DFT results

| crystal | system | functional | result |
|---|---|---|---|
| AlH(CH3) adsorbed on Al-terminated θ-CuAl2(001) precovered with 1.1 iPr-amd per nm² | 1.83 nm² cell, iPr-amd: N,N'-diisopropylacetamidinate | rev-vdW-DF2 | shortest Al-Cu distance (adsorbate Al, surface Cu) 2.46 Å; shortest Al-Al bond length at the adsorbate/surface interface 2.68 Å; shortest H-Al distance (adsorbate H, surface Al) 1.76 Å; internal Al-C bond length of the adsorbate 1.99 Å; internal C-H bond length of the adsorbate 1.10 Å; internal Al-H bond length of the adsorbate 1.76 Å |
| Al(N(CH3)2)(iPr-amd) adsorbed on Al/Cu-terminated η2-CuAl(001) (axes b < c < a) | iPr-amd: N,N'-diisopropylacetamidinate | rev-vdW-DF2 | shortest Al-Cu distance (adsorbate Al, surface Cu) 2.35 Å; shortest Al-Al bond length at the adsorbate/surface interface 2.86 Å; shortest N-Al distance (adsorbate N, surface Al) 2.02 Å; internal Al-C bond length of the adsorbate 2.36 Å; length of the longest C-C bond within the adsorbed species 1.53 Å; length of the longest Al-N bond within the adsorbed species 1.98 Å |